Calculated properties

[r²SCAN + SOC + Boltzmann transport with a constant mean free path] D022 Al₃Hf (I4/mmm), r2SCAN structure (remark: not checked against measurements): orbital contribution to the transverse MR ratio (3-axis avg., B·λ = 100 T·nm) = 0.53 %, orbital contribution to the transverse MR ratio (3-axis avg., B·λ = 1000 T·nm) = 23 %, ordinary (orbital) longitudinal magnetoresistance averaged over three axes at a field–mean-free-path product of 100 T nm = 0.20 %, ordinary (orbital) longitudinal magnetoresistance averaged over three axes at a field–mean-free-path product of 1000 T nm = 8.6 %
[r²SCAN + Boltzmann transport with a constant mean free path] PtGe₂ (Pnnm), r2SCAN structure, axes c < a < b (remark: not checked against measurements): orbital contribution to the transverse MR ratio (3-axis avg., B·λ = 100 T·nm) = 1.8 %, orbital contribution to the transverse MR ratio (3-axis avg., B·λ = 1000 T·nm) = 56 %, ordinary (orbital) longitudinal magnetoresistance averaged over three axes at a field–mean-free-path product of 100 T nm = 0.66 %, ordinary (orbital) longitudinal magnetoresistance averaged over three axes at a field–mean-free-path product of 1000 T nm = 16 %
[r²SCAN + SOC + Boltzmann transport with a constant mean free path] α-ZrSi (Pnma), r2SCAN structure, axes b < c < a (remark: not checked against measurements): orbital contribution to the transverse MR ratio (3-axis avg., B·λ = 100 T·nm) = 4.1 %, orbital contribution to the transverse MR ratio (3-axis avg., B·λ = 1000 T·nm) = 130 %, ordinary (orbital) longitudinal magnetoresistance averaged over three axes at a field–mean-free-path product of 100 T nm = 1.5 %, ordinary (orbital) longitudinal magnetoresistance averaged over three axes at a field–mean-free-path product of 1000 T nm = 30 %
[HSE06 + Boltzmann transport with a constant mean free path] ZrTi₂Ga₄ (I4/mmm), r2SCAN structure (remark: not checked against measurements): orbital contribution to the transverse MR ratio (3-axis avg., B·λ = 100 T·nm) = 0.81 %, orbital contribution to the transverse MR ratio (3-axis avg., B·λ = 1000 T·nm) = 29 %, ordinary (orbital) longitudinal magnetoresistance averaged over three axes at a field–mean-free-path product of 100 T nm = 0.25 %, ordinary (orbital) longitudinal magnetoresistance averaged over three axes at a field–mean-free-path product of 1000 T nm = 8.2 %
[LAK + Boltzmann transport with a constant mean free path] orthorhombic YPdAl, r2SCAN structure, axes b < a < c (remark: not checked against measurements): orbital contribution to the transverse MR ratio (3-axis avg., B·λ = 100 T·nm) = 2.0 %, orbital contribution to the transverse MR ratio (3-axis avg., B·λ = 1000 T·nm) = 40 %, ordinary (orbital) longitudinal magnetoresistance averaged over three axes at a field–mean-free-path product of 100 T nm = 0.72 %, ordinary (orbital) longitudinal magnetoresistance averaged over three axes at a field–mean-free-path product of 1000 T nm = 12 %
[HSE06 + Boltzmann transport with a constant mean free path] La₃Al (Pm3̄m), r2SCAN structure (remark: not checked against measurements; the lattice has imaginary phonons at 295 K in one or more functionals): orbital contribution to the transverse MR ratio (3-axis avg., B·λ = 100 T·nm) = 1.7 %, orbital contribution to the transverse MR ratio (3-axis avg., B·λ = 1000 T·nm) = 40 %, ordinary (orbital) longitudinal magnetoresistance averaged over three axes at a field–mean-free-path product of 100 T nm = 1.3 %, ordinary (orbital) longitudinal magnetoresistance averaged over three axes at a field–mean-free-path product of 1000 T nm = 27 %
[LAK + Boltzmann transport with a constant mean free path] Nb₃Bi (Pm3̄n), r2SCAN structure (remark: not checked against measurements): orbital contribution to the transverse MR ratio (3-axis avg., B·λ = 100 T·nm) = 8.4 %, orbital contribution to the transverse MR ratio (3-axis avg., B·λ = 1000 T·nm) = 140 %, ordinary (orbital) longitudinal magnetoresistance averaged over three axes at a field–mean-free-path product of 100 T nm = 3.2 %, ordinary (orbital) longitudinal magnetoresistance averaged over three axes at a field–mean-free-path product of 1000 T nm = 34 %
[HSE06 + Boltzmann transport with a constant mean free path] B2 ScAl (Pm-3m), r2SCAN structure (remark: not checked against measurements): orbital contribution to the transverse MR ratio (3-axis avg., B·λ = 100 T·nm) = 0.29 %, orbital contribution to the transverse MR ratio (3-axis avg., B·λ = 1000 T·nm) = 26 %, ordinary (orbital) longitudinal magnetoresistance averaged over three axes at a field–mean-free-path product of 100 T nm = 0.005 %, ordinary (orbital) longitudinal magnetoresistance averaged over three axes at a field–mean-free-path product of 1000 T nm = 0.17 %